r²SCAN run on W₃Ti₂ (space group R-3m, rhombohedral) finished: lattice parameter a = 4.493 Å, c = 13.73 Å, volumetric mass density = 13.43 g/cm³, avg. NN distance rNN = 2.704 Å, minimum nearest-neighbour distance = 2.654 Å
HSE06 run on SrCaSi (space group F-43m) finished: lattice parameter a = 7.407 Å, volumetric mass density = 2.546 g/cm³, avg. NN distance rNN = 3.207 Å, minimum nearest-neighbour distance = 3.207 Å
HSE06 run on Fr₂GeP₂ (space group Ibam, orthorhombic) finished: lattice parameter a = 7.746 Å, cell parameter along the b axis = 14.62 Å, c = 6.424 Å
r²SCAN run on In₂CoTi₆ (space group P-62m, hexagonal), Sn_In, 1 out of 6 finished: lattice parameter a = 7.576 Å, c = 3.169 Å, mean dopant–neighbour distance over the 11 closest atoms = 2.936 Å, ΔV_atom/V_atom = -0.160 %